Computed values

Q: What does HSE06 give for the point defect Sb_P in InP (zero net charge)?
A: The distance from Sb to In (the 4 nearest In) is 2.74 Å and the stretching force constant between Sb and In (the 4 nearest In) is 6.4 eV/Å².